Crystal & Space group & Case & Functional & Remark & Result \\
\hline
VS2O8 & R3 & neutral O vacancy (site 3 of 8), 33-atom cell & PBEsol+U & - & net spin magnetic moment per cell 3 μB; largest atomic spin magnetic moment 1.123 μB \\
α-cristobalite SiO$_2$ & - & Sb$_\text{Si}$ defect, 1-in-8 replacement & PBEsol & - & length of lattice vector a 5.062 angstrom; lattice parameter c 7.370 angstrom; mean dopant-site bond length (CN = 4) 1.976 angstrom; ΔV/V (per-atom volumes) 5.176 % \\
elpasolite Rb$_2$KGaF$_6$ & Fm$\bar{3}$m, no. 225 & Na$_\text{K}$ defect, 1-in-4 replacement & MACE-MPA-0 (machine-learned potential) & - & substitution energy E$_{sub}$ 0.07 eV \\
MoTe$_2$ (molybdenum telluride) & P2$_1$/m, no. 11 & As$_\text{Te}$ defect (site 2 of 4), dopant: As, 12.5% & LDA & - & electronic density of states near the Fermi level (within about 0.4 eV) 0.398 states/eV per atom \\
FeNiB$_2$ (iron nickel boride) & Pmn2$_1$, no. 31 & (100) slab, 6.1 Å thick film & PBEsol & doubtful & γ$_{surf}$ 3.39 J/m2 \\
GeSb$_2$S$_2$Te$_2$ & - & neutral Te$_\text{S}$ defect (3-fold site) in a sheet, pure-element reservoirs, 28-atom supercell & PBE+D3(BJ) & - & E$_{form}$ 0.41 eV \\
SnSSe & P2/m, no. 10 & freestanding sheet, N = 3 layers & PBEsol+D3 & - & ionization potential (IP) 5.98 eV \\
ordered MoSe$_{0.5}$Te$_{1.5}$ & Pm, no. 6 & freestanding sheet, 1 ML & PBEsol & doubtful: it includes the strain energy of another functional's geometry & formation energy from the elements -0.28 eV per atom \\
TaWN2 & P3m1 & - & PBEsol & - & length of lattice vector a 3.029 angstrom; lattice parameter c 6.169 angstrom; density 13.31 g/cc; average nearest-neighbor distance 1.965 angstrom; minimum nearest-neighbour distance 1.950 angstrom \\
Ta$_4$Nb$_2$O$_{15}$ (tantalum niobium oxide) & Cm, no. 8 & - & MACE-MPA-0 (machine-learned potential) & - & formation energy from the elements -2.87 eV per atom \\
CsGdCdTe$_3$ (cesium gadolinium cadmium telluride) & Cmcm, no. 63 & Sb$_\text{Te}$ defect (3-fold site), 1-in-18 replacement & PBEsol & - & net spin magnetic moment per cell 41 μB; largest atomic spin magnetic moment 6.906 μB \\
BaSrF4 & Pmn21 & (100) surface, 4.0 Å film & HSE06@PBE & - & theoretical direct band gap 8.380 eV \\